Calculated properties

When the first transition state in the aqueous oxidation of the Ge-Si bond of Ge(OSiH3)(SiH3)2-SiH3 (a cluster model of SiGe under its native oxide) by H2O2 (3 further explicit waters, etchant at 1 mol/L, multistep oxidation; at this point: Si-O forms and H transfer) is calculated with B3LYP-D4/C-PCM, the germanium–silicon separation along the bond to the leaving group is 2.505 Å and the imag. freq. (abs. value) is 417 cm-1.
When one Kr atom in Si$_{44}$N$_{62}$H$_{26}$ model of a-SiN:H with 20% hydrogen content (most stable site in a single supercell, center 2.78 Å from the nearest unperturbed host atom, shortest guest–host distance d(Kr–H) = 2.79 Å) is calculated with r2SCAN on r2SCAN+rVV10 geometries (remark: not checked against measurements; the glass is a bond-switching model), the incorporation energy relative to the isolated gas species (negative if bound) is -0.12 eV.
We ran ωB97M-V/SMD//B3LYP-D4 with no outer waters on the aqueous equilibrium [Sb(OH)4]⁻ + C2H5NO2 ⇌ [Sb(C2H4NO2)(OH)3]⁻ + H2O (ligand, in any protonation state: glycinate) (remark: not checked against measurements, and ωB97M-V/SMD's mean absolute error on binding constants is 8.1 log units) and found that its logarithm of the equilibrium constant (log_10 K) at 25 °C is 4.1 and its standard reaction free energy ΔG° at 25 °C is -23.2 kJ/mol.
We ran r2SCAN on an In atom (neighbours O at 2.05, 2.09, 2.13, 2.13 and 2.22 Å; nearest metal Zn at 2.95 Å; 2.86 Å from the defect) at interstitial H (charge 0; as H on metal; nearest metals Zn at 1.7 Å, In at 1.9 Å, Ga at 2.8 Å, Zn at 2.8 Å and In at 2.9 Å) in amorphous InGaZnO$_{4}$ (a-InGaZnO$_{4}$) (remark: a learned potential made the glass; the structure isn't a minimum in HSE06; this method's Ga and In couplings were 30 to 70% too small in two measured radicals; the isotropic part lacks core polarization; this form is never the stable one in HSE06) and found that its ¹¹⁵In Fermi contact hyperfine coupling is -27.4 MHz, its principal hyperfine parameter A$_{ii}$ of ¹¹⁵In (smallest in magnitude) is -27.0 MHz, its ¹¹⁵In HFCC (intermediate-magnitude principal component) is -27.5 MHz and its largest-magnitude eigenvalue of the In-115 hyperfine matrix is -27.8 MHz.
We ran harmonic transition-state theory on RPBE//rev-vdW-DF2 on the reaction cyclo[CCHCHCHCH]* → cyclo[CCCHCHCH]* + H* on Si-terminated Mo3Si(110) and found that its base-10 logarithm of the forward reaction rate constant in s⁻¹ at 200 °C is 4.1, its base-10 logarithm of the forward reaction rate constant in s⁻¹ at 300 °C is 5.7, its base-10 logarithm of the forward reaction rate constant in s⁻¹ at 400 °C is 6.9 and its base-10 logarithm of the per-site reverse rate constant in s⁻¹ at 300 °C and unit coverages is 8.4.
When loss of one Cl atom from adsorbed AlCl4 to the surface, forming AlCl3* and Cl*, on Al-terminated CuAl2(001) (θ phase) is calculated with rev-vdW-DF2 (remark: this method missed its lab check), the transition-state energy relative to the adsorbed reactant is 0.20 eV.
When SiCl$_{2}$N(CH$_{3}$)$_{2}$* decomposition to N(CH$_{3}$)$_{2}$* + SiCl$_{2}$* on an Si-terminated IrSi(011) slab with axes labelled so that b < a < c is calculated with harmonic transition-state theory on r2SCAN+rVV10//rev-vdW-DF2 (remark: the same calculation in rev-vdW-DF2 missed its lab check on barriers), the base-10 logarithm of the forward reaction rate constant in s⁻¹ at 200 °C is 7.5, the base-10 logarithm of the forward reaction rate constant in s⁻¹ at 300 °C is 8.6, the base-10 logarithm of the forward reaction rate constant in s⁻¹ at 400 °C is 9.3 and the base-10 logarithm of the per-site reverse rate constant in s⁻¹ at 300 °C and unit coverages is 8.4.
When a Pt atom (bonded to 4 O) of gaseous bis(acetylacetonato)platinum (Pt(acac)2) (isolated, in vacuum) is calculated with r2SCAN+rVV10, the interatomic distance between bonded Pt and O atoms is 1.98 Å.
We ran r2SCAN on H at an interstitial site in monoclinic HfO$_{2}$ (#14) (charge state +1) (remark: such values missed their lab check) and found that its initial-state shift in O 1s core-electron binding energy (ΔCEBE) from its perfect-crystal value, for a single atom 1.0 Å from the defect center is 1.84 eV, its initial-state shift in O 1s core-electron binding energy (ΔCEBE) from its perfect-crystal value, for a single atom 1.9 Å from the defect center is 0.33 eV, its initial-state shift in O 1s core-electron binding energy (ΔCEBE) from its perfect-crystal value, for a single atom 2.3 Å from the defect center is 0.26 eV, its initial-state shift in O 1s core-electron binding energy (ΔCEBE) from its perfect-crystal value, for a single atom 2.5 Å from the defect center is 0.21 eV, its initial-state shift in O 1s core-electron binding energy (ΔCEBE) from its perfect-crystal value, for a single atom 2.7 Å from the defect center is 0.18 eV and its initial-state O 1s core-level shift (CLS) in binding energy vs. pristine bulk, mean over 2 atoms 2.8 Å from the defect centre is 0.23 eV.
When the loss of one Cl atom from adsorbed SiCl$_{3}$CH$_{3}$ to the Ni/Si-terminated NiSi(111) surface, leaving SiCl$_{2}$CH$_{3}$* and Cl* is calculated with r2SCAN+rVV10//rev-vdW-DF2 (remark: the same calculation in rev-vdW-DF2 missed its lab check), the transition-state energy relative to the adsorbed reactant is 0.66 eV and the E$_{TS}$ relative to the gas-phase reactant is 0.18 eV.
When Ba$_{7}$Al$_{13}$ (#164) (r2SCAN-optimized geometry) is calculated with r2SCAN+SOC + Boltzmann transport with a constant mean free path (remark: not checked against measurements), the orbital magnetoresistance with the field perpendicular to the current (three-axis average, field × mean free path = 100 T nm) is 2.1 %, the orbital magnetoresistance with the field perpendicular to the current (three-axis average, field × mean free path = 1000 T nm) is 80 %, the orbital magnetoresistance with field parallel to current (average of three axes, B times mean free path = 100 T nm) is 0.55 % and the orbital magnetoresistance with field parallel to current (average of three axes, B times mean free path = 1000 T nm) is 7.8 %.
We ran LDA + Kubo-Greenwood on PBEsol geometries on vacancies created by randomly removing Ta atoms in TaC (#225) (Ta-site fraction 12%, overall site fraction 5.8/100, no phonons, direction-averaged) (remark: not checked against measurements; some light atoms bonded to each other) and found that its residual resistivity ρ$_{0}$ is 75.2 uOhm cm and its residual resistivity per unit defect concentration is 13 μΩ cm per % of sites.
When gaseous MoO(OSi(CH3)(OSiH3)2)(OH)Br2 is calculated with ωB97X-D3(BJ), the μ is 3.82 D.
We ran transition-state theory on RPBE//r2SCAN+rVV10 on the reaction Si2H6(g) → Si2H5* + H* (dissociative adsorption; Si2H5 goes to the Ga atom and H to the Si atom) at the two atoms of one dimer (bare Si and bare Ga) on bare Si(001)-2×1 surface (2.36 nm² surface cell) (remark: r2SCAN+rVV10 missed its lab check on barriers; one fragment hasn't reached its own site) and found that its decadic logarithm of the rate per available site in 1/s, from the gas phase over the barrier, at 1 Torr and 400 °C is -2.3, its decadic logarithm of the rate per available site in 1/s, from the gas phase over the barrier, at 1 Torr and 600 °C is -1.3, its decadic logarithm of the rate per available site in 1/s, from the gas phase over the barrier, at 1 Torr and 800 °C is -0.5 and its decadic logarithm of the rate per available site in 1/s, from the gas phase over the barrier, at 1 Torr and 1000 °C is 0.0.
We ran detailed balance with unit sticking on rev-vdW-DF2 on the adsorbed C$_{2}$H$_{4}$ species on the N-terminated (10-11) facet of ε-phase TaN (remark: this method missed its lab check on binding energies) and found that its log10 of the desorption rate constant in s⁻¹ at 200 °C is -4.9, its log10 of the desorption rate constant in s⁻¹ at 300 °C is -1.1 and its log10 of the desorption rate constant in s⁻¹ at 400 °C is 1.5.
When bis(ethylcyclopentadienyl)ruthenium adsorbed on a full inhibitor layer of butyltrihydroxysilane (bound by Si(nBu)(OH)3 → SiC4H11O3* + H*; 2.8 per nm²), less one molecule per cell, on methylated amorphous SiO2 (a model of SiOCH), with 2.8 Si-CH3 and 1.4 OH per nm² (1.45 nm² cell) is calculated with transition-state theory on HSE06-D3(BJ)//r2SCAN+rVV10 (remark: not checked against measurements; one patch of a glass that a learned potential made; the slab may have a lower form; with estimated vibrations), the molecular desorption activation energy from the local Arrhenius slope at 250 °C is 0.85 eV, the log10 of the rate coefficient for molecular desorption in s⁻¹ at 150 °C is 8.1, the log10 of the rate coefficient for molecular desorption in s⁻¹ at 250 °C is 10.1 and the log10 of the rate coefficient for molecular desorption in s⁻¹ at 350 °C is 11.4.
We ran r2SCAN+rVV10 on a loss peak (mostly the symmetric Ge-H stretch of GeH2 bonded to two Ge) in the infrared difference spectrum (after less before, reacting groups only, field normal to the surface, 20 cm-1 line width) of the step H* + H* → H2(g) (with both atoms from the first of two neighbouring top atoms that aren't dimerised (GeH-H and GeH-H); each site atom also has an outer H) on H-covered Ge(001)-2×1 (2.6 nm² cell) (remark: not checked against measurements; this method's intensities are noisy on Si and Ge, and weak ones by twofold or more; the product may have lower forms) and found that its integrated IR intensity of a single line as high as the loss peak, per cell is 7.6 km/mol.
We ran r2SCAN+rVV10 with PBEsol's Born charges and ε∞ on Ge-substituted anatase TiO$_{2}$ (2 Ge on Ti sites per 8 formula units) (one unstressed quasirandom C2/m supercell, prototype anatase axes ordered a ≤ b, constant-strain values for one domain at 0 K) (remark: this method missed its lab check) and found that its dielectric constant along b between fields of ±1 MV/cm is 35.2, its induced polarisation along the b axis at 1 MV/cm is 3.03 μC cm⁻² and its W$_{st}$ (1 MV/cm, E ∥ b) is 1.51 J/cm³.
When cubic SiC (3C, F-43m) doped with 4.5×10²⁰ cm⁻³ Sb (0.926% of the Si sites) (periodic neutral impurities, r2SCAN lattice of the undoped host, spin-orbit coupling neglected) is calculated with r2SCAN (remark: the same calculation in HSE06 missed its lab check), the Fermi energy measured from the top of the valence band is 2.010 eV, the electron Drude effective mass is 0.328 mₑ and the unscreened plasma frequency is 1.37 eV.
We ran DD-r2SCAN on a Na-for-Ga substitution in wurtzite GaN (#186) (most favourable atomic arrangement for each defect charge) (remark: not checked against measurements) and found that its (0/−1) level relative to the valence band maximum is 1.16 eV, its pressure coefficient of ε(0/-1) − E$_{V}$ is -3 meV/GPa and its pressure dependence of the (0/-1) level depth below E$_{C}$, d(E$_{C}$ − E$_{T}$)/dP is 40 meV/GPa.
We ran r2SCAN on amorphous SiO$_{2}$ sandwiched between TiN(001) electrodes, with extra oxygen at an areal density of 1.7 atoms/nm² (at interface 2) (remark: one small model of the interface; the same calculation in HSE06 failed its lab check) and found that its electron Schottky barrier height at the metal/oxide interface is 2.58 eV.
We ran LDA on Y-substituted m-phase ZrO$_{2}$ (P21/c) with an Y cation fraction of 6.25% and a compensating O-vacancy fraction of 1.56% (film constrained in plane to the (001) net of the polar phase, biaxially strained by +1%, own lowest-energy orientation, alloy modeled by one Zr$_{30}$Y$_{2}$O$_{63}$ SQS) (remark: not checked against measurements) and found that its tr(ε^S)/3 (static, relative) is 19.5, its static ε^S$_{33}$ in the film frame, long axis along the normal and twofold axis in the plane is 16.4, its average high-frequency dielectric constant ε$_{∞}$ is 5.21, its lowest principal static κ at fixed strain is 16.2, its intermediate principal clamped static permittivity ε^S is 20.7 and its ε$_{max}$^S (static, largest principal value) is 21.7.
We ran PBEsol (partly with r2SCAN force constants) + T-matrix and Boltzmann transport on a Zr-for-B substitution in cubic BN (q = +1, without phonon-carrier scattering) (remark: the same calculation in r2SCAN missed its lab check on dopants that give free carriers; the defect's scattering is probably a little low; from a small supercell, whose images affect the defect strongly) and found that its κ$_{lat}$(300 K) at a defect concentration of 1×10¹⁷ cm⁻³ is 862 W/m-K, its κ$_{ph}$ (T = 300 K, n$_{def}$ = 1 × 10¹⁸ cm⁻³) is 822 W/m-K, its k$_{L}$ (300 K, defect conc. 1e19 cm⁻³) is 650 W/m-K, its κ$_{L}$ at 300 K with 1 × 10²⁰ defects/cm³ is 280 W/m-K and its k$_{L}$ (300 K, defect conc. 1e21 cm⁻³) is 66.4 W/m-K.
When polar orthorhombic (Pca21) ZrO$_{2}$ with 12.5% Ce on the cation sites, the dopants filling adjacent cation planes in turn, normal to the b axis (unstrained Zr$_{28}$Ce$_{4}$O$_{64}$ supercell) is calculated with r2SCAN, the a-axis lattice constant is 5.319 Å, the b lattice parameter is 5.127 Å and the lattice constant c is 5.156 Å.
When tetragonal (P42/nmc) ZrO2 with Ca on 3.12% of the cation sites and compensating vacancies on 1.56% of the O sites (clamped to the polar phase's (001) plane at -2% biaxial strain, in its own lowest orientation, one quasi-random Zr31CaO63 cell) is calculated with r2SCAN+rVV10, the Bader charge of Ca (average) is 1.57 e, the Bader charge of Zr (average) is 2.69 e and the Bader charge of O (average) is -1.35 e.
We ran HSE06 on tetragonal (P42/nmc) ZrO2 with Al on 12.5% of the cation sites and Mo on 6.25% of the cation sites (stress-free, one quasi-random Zr26Al4Mo2O64 cell) (remark: not checked against measurements; the tetragonal cell is distorted, and is tetragonal only on average) and found that its computed E$_{gap}$ (counting any defect levels) is 3.75 eV.
We ran LAK on r2SCAN geometries on a Ga atom (bonded to 4 O; 3.95 Å from the defect) at an O vacancy (charge +2; the missing O was bonded to 2 In and 2 Zn; nearest metals Zn at 2.3 Å, In at 2.5 Å, Zn at 2.6 Å, In at 3.1 Å and In at 3.3 Å) in amorphous In-Ga-Zn oxide (In:Ga:Zn = 4:2:3) (remark: such values missed their lab check; a learned potential made the glass) and found that its ⁷¹Ga quadrupolar coupling constant C_Q is 18.5 MHz.
We ran r2SCAN+rVV10 on rev-vdW-DF2 geometries on individual W atom on a free-standing 1H-TaS$_{2}$ membrane with a single-atom Ta vacancy (remark: this method missed its lab check; noisy, as this method makes the sheet falsely magnetic) and found that its binding strength at the deepest site, measured from the isolated atom (positive if bound) is 13.27 eV and its ΔE at the most stable site, relative to an adatom on the defect-free sheet is -7.95 eV.
We ran transition-state theory on r2SCAN+rVV10 on MoO2Br2 adsorbed on a full inhibitor layer of bis(dimethylamino)dimethylsilane (bound by SiMe2(NMe2)2 → SiC6H17N2* + ½ H2; 2.0 per nm²), less one molecule per cell, on clean Mo(110) (lateral cell area 1.54 nm², under 10 Pa of gas) (remark: not checked against measurements; with estimated vibrations) and found that its log10 of the equilibrium site occupancy (fraction of sites) by the intact molecule at 400 °C, neglecting reactions is 0.0.
When a Zn atom (bonded to 4 O; 3.25 Å from the defect) at interstitial H (charge +1; as a hydroxyl; nearest metals Ga at 2.4 Å, Ga at 2.5 Å, Zn at 2.8 Å, Zn at 2.9 Å and Zn at 3.3 Å) in amorphous gallium zinc oxide with an atomic Ga:Zn ratio of 2:1 is calculated with r2SCAN (remark: such values missed their lab check; a learned potential made the glass; includes a lasting rearrangement of the glass), the C_Q (e²qQ/h) of ⁶⁷Zn is -9.9 MHz and the electric-field-gradient (EFG) asymmetry η is 0.81.
We ran rev-vdW-DF2 on Si/Ti-terminated Ti5Si3(0001) with adsorbed SiClCH3 (remark: the program warned about an electronic state; some starts fell apart, so it may be short-lived) and found that its shortest C-Ti distance (adsorbate C, surface Ti) is 2.61 Å, its shortest H-Ti distance (adsorbate H, surface Ti) is 2.10 Å, its shortest Si-Ti distance (adsorbate Si, surface Ti) is 2.43 Å, its shortest Cl-Ti distance (adsorbate Cl, surface Ti) is 2.44 Å, its max. C-H bond length (adsorbate) is 1.13 Å and its d(C–Si) in the adsorbate is 1.92 Å.
We ran rev-vdW-DF2 on the reaction SiHBr2* → SiHBr* + Br* on Si-terminated ZrSi2(021) (axes c < a < b) (remark: not checked against measurements) and found that its energy of reaction with all species adsorbed separately is -0.74 eV.